First-principles data

monoclinic GaIn$_3$N$_2$Sb$_2$ (space group Pm, monoclinic) (+2.4% uniaxial strain parallel to [001]) was studied in DFT (r2SCAN) (remark: doubtful), where its energy relative to the unstrained cell equals 1.668 meV/atom. Within PET-OMat-S+D3(BJ) (machine-learned potential), orthorhombic Mg$_3$ZnO$_4$ (space group Pmmm, orthorhombic) (biaxially strained by +2% in the (100) plane) is found to have an energy relative to the unstrained cell of 8.444 meV/atom and a mean in-plane stress, positive in tension of 6.934 GPa. Within DFT (PBEsol), rhombohedral CdHg$_3$S$_4$ (space group R3m, rhombohedral) (+2.4% uniaxial strain parallel to [1$\bar{1}$00]) is found to have an energy relative to the unstrained cell of 2.073 meV/atom and a uniaxial stress, positive in tension of 1.166 GPa. Within MACE-MPA-0 (machine-learned potential), monoclinic In$_2$Ga$_2$GeO$_8$ (space group C2/m, monoclinic) (biaxially strained by -1% in the (001) plane) is found to have an energy relative to the unstrained cell of 2.005 meV/atom and a mean in-plane stress, positive in tension of -2.490 GPa. Within vdW-DF2, orthorhombic Sn$_2$Ge$_3$Se$_5$ (space group Immm, orthorhombic) (biaxially strained by +1.5% in the (001) plane) is found to have an energy relative to the unstrained cell of 3.241 meV/atom and a mean in-plane stress, positive in tension of 1.252 GPa. Within DFT (r2SCAN), tetragonal Al$_3$Mo$_2$Cu (space group P4/mmm, tetragonal) (biaxially strained by -2% in the (001) plane) (remark: doubtful) is found to have an energy relative to the unstrained cell of 9.119 meV/atom. Within DFT (r2SCAN), trigonal PtCu$_5$Al$_4$ (space group P3m1, trigonal) (biaxially strained by -1.2% in the (0001) plane) is found to have an energy relative to the unstrained cell of 3.581 meV/atom and a mean in-plane stress, positive in tension of -3.563 GPa. Within MACE-MPA-0 (machine-learned potential), Y4SnSbS2 (space group P2/m) (-1.6% biaxial strain in the (010) plane) is found to have an energy relative to the unstrained cell of 4.748 meV/atom and a mean in-plane stress, positive in tension of -1.905 GPa. Within SevenNet-l3i5 (machine-learned potential), monoclinic Hf$_2$Co$_3$Ni$_4$ (space group C2/m, monoclinic) (biaxially strained by -1.6% in the (010) plane) is found to have an energy relative to the unstrained cell of 5.717 meV/atom and a mean in-plane stress, positive in tension of -4.490 GPa. hexagonal UCo$_6$Ge$_6$ (space group P6/mmm, hexagonal) (+1.6% uniaxial strain parallel to [11$\bar{2}$0]) was studied in MACE-MPA-0 (machine-learned potential), where its energy relative to the unstrained cell equals 2.066 meV/atom and its uniaxial stress, positive in tension equals 3.046 GPa. Within DFT (r2SCAN), SC16 GaAs (space group Pa$\bar{3}$, cubic) (+2% uniaxial strain parallel to [110]) is found to have an energy relative to the unstrained cell of 3.087 meV/atom and a uniaxial stress, positive in tension of 2.354 GPa. Within PET-OMat-S (machine-learned potential), tetragonal Tl$_2$AsBi (space group I$\bar{4}$2d, tetragonal) (biaxially strained by +2.4% in the (110) plane) is found to have an energy relative to the unstrained cell of 7.899 meV/atom and a mean in-plane stress, positive in tension of 1.362 GPa. Within SevenNet-l3i5 (machine-learned potential), Mn4N (space group Pm-3m) (+1.5% biaxial strain in the (110) plane) is found to have an energy relative to the unstrained cell of 4.508 meV/atom and a mean in-plane stress, positive in tension of 4.817 GPa. Y5ScSb6 (space group C2/m) (+1.5% biaxial strain in the (001) plane) was studied in PET-OMat-S (machine-learned potential), where its energy relative to the unstrained cell equals 3.363 meV/atom and its mean in-plane stress, positive in tension equals 1.220 GPa. tetragonal Ta$_5$Pd$_2$ (space group I4/mmm, tetragonal) (+1.2% uniaxial strain parallel to [100]) was studied in EAM (force field), where its energy relative to the unstrained cell equals 0.754 meV/atom and its uniaxial stress, positive in tension equals 1.181 GPa. Within CHGNet 0.3.0 (machine-learned potential), tetragonal GdNbO$_4$ (biaxially strained by -1.2% in the (001) plane) is found to have an energy relative to the unstrained cell of 2.844 meV/atom and a mean in-plane stress, positive in tension of -2.851 GPa. rhombohedral NaLaZr$_2$O$_6$ (space group R3, rhombohedral) (-2.25% uniaxial strain parallel to [1$\bar{1}$00]) was studied in DFT (PBEsol), where its energy relative to the unstrained cell equals 4.279 meV/atom and its uniaxial stress, positive in tension equals -4.361 GPa. cubic Y$_2$Ru$_2$O$_7$ (space group Fd$\bar{3}$m, cubic) (-0.5% uniaxial strain parallel to [001]) was studied in PET-OMat-S (machine-learned potential), where its energy relative to the unstrained cell equals 0.202 meV/atom and its uniaxial stress, positive in tension equals -1.125 GPa. Within MACE-MPA-0+D3(BJ) (machine-learned potential), tetragonal Na$_2$TlNbO$_4$ (space group I$\bar{4}$2m, tetragonal) (+2% biaxial (110) strain at constant perpendicular cell length) is found to have an energy relative to the unstrained cell of 3.296 meV/atom and a mean in-plane stress, positive in tension of 1.500 GPa. hexagonal SrNiO$_3$ (+2.4% biaxial (11$\bar{2}$0) strain at constant perpendicular cell length) was studied in AM05, where its energy relative to the unstrained cell equals 10.57 meV/atom and its mean in-plane stress, positive in tension equals 5.644 GPa. Within SevenNet-0 (machine-learned potential), chalcopyrite ZnGeAs$_2$ (space group I$\bar{4}$2d, tetragonal) (biaxially strained by +1% in the (100) plane) is found to have an energy relative to the unstrained cell of 0.787 meV/atom and a mean in-plane stress, positive in tension of 0.548 GPa. Lu3ScSb4 (space group Pm-3m) (+1.5% uniaxial strain along [111]) was studied in DFT (r2SCAN) (remark: doubtful), where its energy relative to the unstrained cell equals 0.262 meV/atom. orthorhombic Lu$_2$Sc$_6$SbAs$_7$ (space group Imm2, orthorhombic) (+1% uniaxial strain parallel to [010]) was studied in DFT (PBEsol), where its energy relative to the unstrained cell equals 1.005 meV/atom and its uniaxial stress, positive in tension equals 1.679 GPa. orthorhombic Fe$_7$Ni (space group Pmmm, orthorhombic) (-2.25% biaxial (001) strain at constant perpendicular cell length) was studied in EAM (force field), where its energy relative to the unstrained cell equals 17.98 meV/atom and its mean in-plane stress, positive in tension equals -11.71 GPa.